crystal  space group  method  result  measured
ThSi  Pnma  r²SCAN+rVV10  shear modulus 40 GPa; Young's modulus 107 GPa  -
O11 Ta2 Te2  Pnma  HSE06  calculated band gap 2.89 eV  -
C14 MgCo₂  -  r2SCAN  largest atomic moment 1.87 μB; magnetisation 0.94 T; size of the spin polarisation at Fermi level 61 %; lead of parallel spins over the best other order 67 meV per magnetic atom  -
YAl3N4  Cm  HSE06  calculated least direct gap 4.30 eV  -
Os1 S1 Sb1  P2₁  r²SCAN+rVV10  density 10.28 g/cm³; energy above competing phases 65 meV/atom; cohesive energy 5.10 eV/atom  Os1 S1 Sb1 (arsenopyrite type, P21/c): density = 10.35 g/cm³ (298 K, X-ray density)
B32 F3 Mg8 Sc24  P3m1  r2SCAN  density 3.18 g/cm³; energy above competing phases 43 meV/atom; cohesive energy 5.51 eV/atom; states at Fermi level 0.39 per eV per atom  -
Bi2 O4 Pd1(001) surface  P4/ncc  r2SCAN  surface energy 0.50 J/m²  -
S1 Sb1 Se2 Zn1(0001) surface  P3̄m1  r²SCAN+rVV10  work function 5.45 eV  -